Calculated properties

When a N-for-O substitution in ZrHfO₄ (space group Pc, No. 7) (polar ortho. phase, Hf and Zr (001) planes stacked alternately, O site of coordination number 3, net charge +2, C1 defect symmetry) is calculated with HSE06 at r2SCAN's lattice, the d(N–O) at the defect is 1.377 Å.
We ran HSE on S on As's site next to a vacancy of As in zinc-blende GaAs (space group F-43m) (net spin 0 μB at charge +2 and 1 μB at charge +1) (remark: one charge is never the lowest (negative U); the pair isn't bound at some charges) and found that its ε(+2/+1) − Ev is 0.57 eV and its Ec − ε(+2/+1) is 0.78 eV.
We ran PBEsol ΔSCF on r2SCAN geometries on a Nb-for-Zr substitution neighboring a Ga-for-Zr substitution in monoclinic ZrO₂ (space group P2₁/c, No. 14) (charge 0, atom: O with 1 Ga at 2.02 Å, 1 Nb at 2.05 Å and 1 Zr at 2.13 Å, 2.0 Å from the defect) (remark: such values missed their lab check) and found that its O 1s binding energy shift with respect to the corresponding site in the pristine bulk is 0.05 eV and its ΔEB(O 1s) relative to the perfect-crystal O site average is -0.17 eV.
When a surface Si atom (bonded to Si and 4 Ti, and to Zr of the adsorbate; level with the adsorbate-free surface's top heavy atom; one of 2 alike) beside reacted ZrCp(NMe2)3 (split into C9H17N2Zr (on Si and Ti) and C2H6N (on Ti)) on clean C54 TiSi₂(001) surface (at a coverage of 0.64/nm²) is calculated with RPBE ΔSCF on r2SCAN+rVV10 geometries (remark: its lab check passed, but had no case like this; the thin slab distorts; the surface is metastable, as it has a lower form; other products may be lower), the Si 2p3/2 binding energy (referenced to the Fermi level, calibrated to one measured line) is 99.10 eV and the Si 2p3/2 CLS relative to the substrate component is 0.02 eV.
When the reaction Ru(tmm)(CO)3* + O* → Ru(CO)3* + CH2C(CH2)CH2O* on Ru(10-11) (tmm: trimethylenemethane) is calculated with harmonic transition-state theory on rev-vdW-DF2 (remark: this method missed its lab check on barriers; only an estimate, as no saddle converged), the log₁₀(k1/s⁻¹), forward step, per site with θ = 1 for each adsorbed reactant, T = 200 °C is -4.4, the log₁₀(k1/s⁻¹), forward step, per site with θ = 1 for each adsorbed reactant, T = 300 °C is -1.4 and the log₁₀(k1/s⁻¹), forward step, per site with θ = 1 for each adsorbed reactant, T = 400 °C is 0.8.
We ran PBEsol on HSE06 geometries on an Al monovacancy neighboring a B-for-Al substitution in wurtzite AlN (space group P6₃mc, No. 186) (charge -1, spin 1, about C1 symmetry, nucleus: Al with 4 N at 1.87 to 1.95 Å, 1.95 Å from the atom with the most spin) and found that its atomic spin population (Voronoi partitioning) is 0.004 electrons.
When the gas-phase conversion of RuCl₄ to RuCl₃I via protonolysis by HI with release of HCl is calculated with r2SCAN-D4 on a saddle from the learned potential OrbMol-v2 (remark: not checked against measurements; DFT didn't confirm this saddle; a ground state's spin is unsure), the electronic energy change from the separated reactants to the transition structure on the singlet potential energy surface is 27.6 kJ mol⁻¹.
We ran r²SCAN on a self-supporting film (orientation (010), thickness 0.67 nm) of NiSi (space group Pnma, No. 62) (4 atomic planes, ordered array of 3.5 Cl adatoms per nm² on the upper surface) (remark: this method missed its lab check on elements' work functions) and found that its average work function of the top and bottom surfaces is 5.00 eV.
We ran harmonic transition-state theory on optB88-vdW//rev-vdW-DF2 on the reaction tmm* → CH2CCH2* + CH2* on Hf/N-terminated HfN(100) (tmm: trimethylenemethane) (remark: the same calculation in rev-vdW-DF2 missed its lab check on barriers) and found that its log₁₀ of the forward rate constant kf (s⁻¹) at 200 °C is -7.6, its log₁₀ of the forward rate constant kf (s⁻¹) at 300 °C is -3.9, its log₁₀ of the forward rate constant kf (s⁻¹) at 400 °C is -1.4 and its log10(k_rev/s⁻¹) at 300 °C, per site at unit coverages is 6.5.
When a surface Hf atom (bonded to 3 O and 4 F, and to O of the adsorbate; 2.1 Å below the adsorbate-free surface's top heavy atom) beside intact adsorbed H2O on fluorinated (-111) face of monoclinic-phase HfO₂ carrying 18.3 fluorine atoms per square nanometer (at a coverage of 0.76/nm²) is calculated with PBEsol ΔSCF on r2SCAN+rVV10 geometries (remark: its lab check passed, but had no case like this; the surface is metastable, as it has a lower form; a bond of the surface opens; less sure for a transition metal in a compound), the Hf 4f7/2 CLS relative to the substrate component is 1.04 eV.
When an O atom (bonded to 2 In and 2 Zn; 3.40 Å from the defect) at an O vacancy with one H 2.2 Å away (charge -1; as H on metal; the missing O was bonded to 2 In and 1 Zn; the metals nearest to the vacant site are Zn at 1.7 Å, In at 1.7 Å, In at 1.9 Å, Zn at 3.1 Å and Zn at 3.5 Å) in amorphous ternary oxide containing indium and zinc in a mole ratio of 1 to 1 is calculated with LAK on r2SCAN geometries (remark: such values missed their lab check; a learned potential made the glass; it may ionize in a larger cell; metals trap two of the electrons, and in HSE06 such forms are almost never as stable as charge +1), the ¹⁷O quadrupole coupling C_Q (eQV_zz/h) is -2.22 MHz.
We ran optB86b-vdW on a bilayer of boron phosphide on WSSe (Se-W-S from the bottom) in AbA Ba stacking (sites lettered from the bottom, anions in capitals, strained to a common lattice) (remark: not checked against measurements) and found that its electrostatic potential step Δφ across the slab (vacuum above minus below) is -653.7 mV, its interlayer shear frequency ωS in the rigid-layer model is 12.0 cm-1 and its ω_LBM (rigid layers) is 52.5 cm-1.
We ran GGA-PBEsol on the band of the Si-O stretch of OH bonded to Si (mixed with the motion of the slab's own bonds; one mode per cell) at the reacting site before the step O-HfCl3* + MeOH → O-HfCl2(OMe)* + HCl (earlier: HfCl4 binds at O-H and loses Cl as HCl) on α-cristobalite SiO2(101) with 4.9 single silanols per nm² (1.6 nm² cell) (remark: such values missed their lab check in r2SCAN+rVV10) and found that its harmonic frequency is 953 cm-1.
We ran HSE on near-interface N vacancy in Al₂SiO₅/GaN(0001) (GaN side of interface 2, the N-face (000-1) of GaN facing Al₂SiO₅, 6.2 Å in, 4 Ga neighbours) (remark: one site in one model; a metastable level; this method missed its lab check; includes rebonding) and found that its vertical CTL from q = +3 to q = +2 with respect to the GaN VBM is 1.49 eV, its E_rel (q: +3 → +2, after the vertical transition) is 1.00 eV, its vertical CTL from q = +2 to q = +3 with respect to the GaN VBM is -0.43 eV, its E_rel (q: +2 → +3, after the vertical transition) is 0.92 eV and its mass-weighted distortion ΔQ (+3/+2) is 4.4 amu^½ Å.
We ran DD-PBE0 on HSE06 geometries on a vanadium-for-Si substitution neighboring a S-for-C substitution in 4H-SiC (space group P6₃mc, No. 186) (4H polytype, charge +1, spin 1, on the quasi-cubic site of C and the quasi-cubic site of Si, about C3v symmetry, nucleus: V with 4 C at 1.98 to 2.48 Å and 1 S at 2.31 Å, part of the defect and with the most spin) (remark: not checked against measurements) and found that its quadrupole coupling constant e²qQ/h for ⁵¹V is -2.26 MHz.
When O-deficient site (V_O) with added H close to the a-Al₂O₃/a-SiO₂ interface (within non-crystalline SiO₂, 0.5 Å from interface no. 1) is calculated with r²SCAN (remark: one site in one model; includes a wider rearrangement of the stack; an unsure charge correction; the same calculation in HSE06 missed its lab check), the thermodynamic charge-state transition energy (+1/-1) measured from the valence band top of amorphous Al₂O₃ is 3.36 eV.